Calculated properties

- amorphous In-Zn oxide (In:Zn = 1:5), Zn atom (bonded to 4 O; 4.00 Å from the defect) at an O vacancy (charge +2; the missing O was bonded to 4 Zn; nearest metals Zn at 1.9 Å, Zn at 1.9 Å, Zn at 2.1 Å, Zn at 2.3 Å and Zn at 3.4 Å): LAK on r2SCAN geometries (remark: such values missed their lab check; a learned potential made the glass; includes a lasting rearrangement of the glass) ⁶⁷Zn quadrupole coupling C_Q (eQV_zz/h) 14.4 MHz
- gallium zinc oxide (amorphous, 1 Ga per 5 Zn), Zn atom (bonded to 4 O at 1.95 to 1.99 Å), melt-quench model no. 3, without defects: LAK on r2SCAN geometries (remark: such values missed their lab check; a learned potential made the glass) ⁶⁷Zn quadrupole coupling C_Q (eQV_zz/h) 7.5 MHz